Computed values

Q: What does DFT-LDA give for ordered Mg0.4Zn0.6O (space group R3m) (under 3 GPa pressure)?
A: The hole effective mass mh* harmonically averaged over directions is 0.861 m_0.

Q: What does GGA-PBEsol give for hexagonal chromium disilicide (+1.2% axial strain in the [0001] direction)?
A: The hole effective mass mh* harmonically averaged over directions is 1.070 m_0, the E_strain is 1.910 meV/atom and the uniaxial normal stress (compression negative) is 4.449 GPa.
In experiments on unstrained CrSi2 (C40, P6222), the hole mass is 5 m_e (density-of-states, approximate).

Q: What does GGA-PBEsol give for vacancy-ordered double perovskite cesium chlorostannate (space group Fm-3m) (under biaxial strain of +1.2% in the (001) plane) (remark: doubtful)?
A: The hole effective mass mh* harmonically averaged over directions is 1.736 m_0.

Task: estimate the r²SCAN result for BST 50/50 (space group P4/mmm) (under biaxial strain of +1.5% in the (001) plane) (remark: doubtful).
Answer: hole effective mass mh* harmonically averaged over directions 1.144 m_0

Q: What does rev-vdW-DF2 give for a nanosheet of ordered Sn0.5Ge0.5Se (+2.4% in-plane biaxial strain)?
A: The hole effective mass mh* harmonically averaged over directions is 0.374 m_0, the E_strain is 7.134 meV/atom and the average in-plane stress σ2D (+ tensile, − compressive) is 1.981 N/m.

Task: estimate the r²SCAN result for SbFeO3 (space group R3m) (uniaxial strain ∥ [0001]: +1.5%, transverse dimensions constant).
Answer: hole effective mass mh* harmonically averaged over directions 1.409 m_0, largest local spin magnetic moment μ_spin 3.980 μ_B, E_strain 0.949 meV/atom and uniaxial normal stress (compression negative) 1.882 GPa

Q: What does PBE+D3(BJ) give for ordered Ga0.25Al0.75N (space group Pm) (-1% axial strain in the [100] direction)?
A: The hole effective mass mh* harmonically averaged over directions is 0.668 m_0.

Task: estimate the DFT-LDA result for K3BaSe2I (space group P4/mmm) (remark: doubtful).
Answer: hole effective mass mh* harmonically averaged over directions 0.515 m_0

Task: estimate the r²SCAN result for ordered Hg0.25Zn0.75S (space group P3m1) (under biaxial strain of -1.5% in the (0001) plane).
Answer: hole effective mass mh* harmonically averaged over directions 0.487 m_0

Task: estimate the GFN1-xTB (tight binding) result for GeSi2N4 (space group Cc) (remark: doubtful).
Answer: hole effective mass mh* harmonically averaged over directions 2.760 m_0

Task: estimate the PBE+D3(BJ) result for HgSnS3 (space group R-3) (remark: doubtful).
Answer: hole effective mass mh* harmonically averaged over directions 0.432 m_0

Q: What does DFT-LDA give for NaAgCl2 (space group P3m1)?
A: The hole effective mass mh* harmonically averaged over directions is 1.220 m_0.

Task: estimate the GGA-PBE result for CaSnPbCl6 (space group P312) (under biaxial strain of -1.2% in the (0001) plane).
Answer: hole effective mass mh* harmonically averaged over directions 0.896 m_0

Q: What does AM05 give for n = 2 Ruddlesden–Popper Sr3Ti2O7 (under biaxial strain of -2% in the (001) plane)?
A: The hole effective mass mh* harmonically averaged over directions is 1.354 m_0.

Task: estimate the GGA-PBEsol result for SrTi2GeO6 (space group P4/mmm) (under 4 GPa pressure) (remark: doubtful).
Answer: hole effective mass mh* harmonically averaged over directions 1.254 m_0

Task: estimate the PBE+D3 result for Mg2SnSiN4 (space group I-4).
Answer: hole effective mass mh* harmonically averaged over directions 1.068 m_0

Q: What does GGA-PBEsol give for alpha-trigermanium tetranitride (-2.25% axial strain in the [1-100] direction) (remark: doubtful)?
A: The hole effective mass mh* harmonically averaged over directions is 1.380 m_0 and the E_strain is 4.734 meV/atom.

Q: What does GGA-PBEsol give for Li2SrTaNbO7 (space group Cmcm) (remark: doubtful)?
A: The hole effective mass mh* harmonically averaged over directions is 1.537 m_0.

Q: What does GGA-PBEsol give for InAlO3 (space group R-3)?
A: The hole effective mass mh* harmonically averaged over directions is 2.026 m_0, the VRH shear modulus G is 91.17 GPa, the modulus of elasticity (Hill average) is 237.2 GPa, the elastic modulus C11 is 352.4 GPa and the elastic modulus C12 is 152.3 GPa.

Q: What does DFT-LDA give for HfGeSi4N8 (space group R3m) (-3% biaxial strain in the (10-10) plane, other dimensions held)?
A: The hole effective mass mh* harmonically averaged over directions is 0.774 m_0, the E_strain is 38.40 meV/atom and the mean in-plane stress σ∥ (positive = tensile) is -23.49 GPa.

Q: What does DFT-LDA give for α-Al2O3 (space group R-3c) (-2.4% biaxial strain in the (0001) plane)?
A: The hole effective mass mh* harmonically averaged over directions is 1.192 m_0, the E_strain is 19.11 meV/atom and the mean in-plane stress σ∥ (positive = tensile) is -15.40 GPa.

Task: estimate the GGA-PBEsol result for In4GaAlN6 (space group Cm) (-3.6% uniaxial strain along [100]).
Answer: hole effective mass mh* harmonically averaged over directions 0.210 m_0, E_strain 10.91 meV/atom and uniaxial normal stress (compression negative) -6.691 GPa

Task: estimate the GGA-PBEsol result for a nanosheet of SnCdSe2 (uniaxially strained by +3% along a shortest lattice vector, transverse dimensions unchanged).
Answer: hole effective mass mh* harmonically averaged over directions 0.662 m_0, E_strain 3.532 meV/atom and uniaxial stress (tension positive) 0.721 N/m

Q: What does PBE+D3(BJ) give for TiAsCl (space group P3m1)?
A: The hole effective mass mh* harmonically averaged over directions is 1.619 m_0, the VRH shear modulus G is 24.08 GPa, the modulus of elasticity (Hill average) is 58.86 GPa, the elastic modulus C11 is 105.0 GPa and the elastic modulus C12 is 24.36 GPa.